First-principles data

## WCrFeAl [F-43m]
PET-OMat-S (machine-learned potential) results
formation energy: -0.1 eV/atom